{"formula": "Ba2GeSe4", "sg": "Ama2", "case": "(001) in-plane biaxial strain of -1.6%", "xc": "r2SCAN meta-GGA", "a [Å]": 10.55, "unit cell dimension b [Å]": 10.89, "lattice parameter c [Å]": 7.865, "volumetric mass density [g/cm³]": 4.877, "average nearest-neighbor distance [Å]": 2.591, "shortest Ba–neighbor distance in the first coordination shell [Å]": 3.141}